hydroxylated α-cristobalite SiO2(101) (4.9 OH/nm², as single silanols) with 1.2 HCl/nm² added, recoil ejection of H2O from the surface, T = 0 K, supercell area 1.63 nm², one trajectory following a 7.274 eV outward normal recoil of the whole H2O species, with its O atom 1.40 Å deeper than the topmost atom and 1 O–Si bond to the surface; r2SCAN molecular dynamics (remark: may be off, as the trajectory didn't conserve energy well); sphere-integrated magnetic moment on the H2O fragment after 6.38 fs 0.00 Bohr magnetons; sphere-integrated magnetic moment on the H2O fragment after 13.99 fs 0.00 Bohr magnetons; sphere-integrated magnetic moment on the H2O fragment after 24.44 fs 0.00 Bohr magnetons; sphere-integrated magnetic moment on the H2O fragment after 39.95 fs 0.00 Bohr magnetons; sphere-integrated magnetic moment on the H2O fragment after 56.24 fs 0.00 Bohr magnetons; sphere-integrated magnetic moment on the H2O fragment after 76.67 fs 0.00 Bohr magnetons
hydroxylated monoclinic ZrO2(-111), with 2.3 terminal OH, 2.3 bridging OH and 2.3 H2O per nm², recoil ejection of H2O from the surface, T = 0 K, supercell area 1.33 nm², one trajectory following a 1.494 eV outward normal recoil of the whole H2O species, with its O atom 0.23 Å deeper than the topmost atom and 1 O–Zr bond to the surface; r2SCAN molecular dynamics (remark: may be off, as the trajectory didn't conserve energy well); sphere-integrated magnetic moment on the H2O fragment after 13.3 fs 0.00 Bohr magnetons; sphere-integrated magnetic moment on the H2O fragment after 29.8 fs 0.00 Bohr magnetons; sphere-integrated magnetic moment on the H2O fragment after 49.3 fs 0.00 Bohr magnetons; sphere-integrated magnetic moment on the H2O fragment after 71.8 fs 0.00 Bohr magnetons; sphere-integrated magnetic moment on the H2O fragment after 98.8 fs 0.00 Bohr magnetons